{"compound": "TiN(001) on TiO2-terminated cubic perovskite-type BaTiO3(001)", "method": "r²SCAN+rVV10", "interface spacing [Å]": 1.86}
{"compound": "Zn-for-Ga substitution at the NiAl/GaAs interface, NiAl(001) ∥ GaAs(001)", "system": "areal density 0.78 × 10¹⁴ cm⁻²", "method": "r2SCAN", "remark": "a nearly equal site gives another shift; the reference site may not be converged; an idealized interface; this method failed its lab check on Si and Ge", "ΔE_seg (GaAs bulk → interface) [eV]": -0.45}
{"compound": "In0.5Al0.5As/In0.5Ga0.5As(001) heterostructure with an interfacial As atom replaced by P", "system": "areal density 1.44 × 10¹⁴ cm⁻²", "method": "HSE06", "ΔE_seg (In0.5Ga0.5As bulk → interface) [eV]": -0.06, "ΔE_seg (In0.5Al0.5As bulk → interface) [eV]": 0.00, "impurity transfer energy from bulk In0.5Ga0.5As to bulk In0.5Al0.5As [eV]": -0.06, "shift of the VBO and CBO (In0.5Al0.5As − In0.5Ga0.5As) [eV]": 0.00}
{"compound": "Al(111) on calcium hexaboride-type YB6(111)", "method": "r²SCAN+rVV10", "work of separation W_sep [J/m2]": 1.49, "adhesion work (no more than twice the surface energy of the metal) [J/m2]": 1.49, "θc [°]": 63, "interface spacing [Å]": 1.82}
{"compound": "Nb2Se/Si(100)", "method": "r2SCAN", "interface energy [J/m2]": 0.48}
{"compound": "junction between β-(AlxGa1−x)2O3 (x = 0.125) and β-(InxGa1−x)2O3 (x = 0.125) on β-In0.25Ga1.75O3(−201)", "method": "a dielectric-dependent hybrid with spin–orbit coupling", "remark": "this method failed a lab check: barrier for holes", "valence band step from the second layer to the first layer [eV]": -0.071}
{"compound": "tetragonal ZnCN2(110)/monoclinic LaVO4(011) interface", "method": "r²SCAN+rVV10 with HSE06 band edges", "valence band step from the substrate to the film [eV]": 1.08, "conduction band step from the substrate to the film [eV]": 0.88}
{"compound": "La(111) on MoO2(010) (tugarinovite structure)", "method": "r²SCAN+rVV10", "remark": "this method failed its lab check", "work of separation W_sep [J/m2]": 3.02, "adhesion work (no more than twice the surface energy of the metal) [J/m2]": 1.70, "θc [°]": 0}